Computed values

Task: estimate the PBEsol result for CdIn (Pmmn) (-3% biaxial strain in the (001) plane).
Answer: density of states within about 0.2 eV of the Fermi level 0.426 states/eV per atom and mean in-plane stress, positive in tension -0.377 GPa

Q: What does PBE give for tetragonal NbWO5 (I4mm)?
A: The density of states within about 0.2 eV of the Fermi level is 0.268 states/eV per atom.

Task: estimate the PBE result for Nb3VN4 (P-6m2).
Answer: density of states within about 0.2 eV of the Fermi level 0.147 states/eV per atom

Task: estimate the LDA result for CoPtNiAl3 (Amm2).
Answer: density of states within about 0.2 eV of the Fermi level 0.649 states/eV per atom, spin polarisation near the Fermi level -4.40 % and largest spin moment on one atom 0.113 μB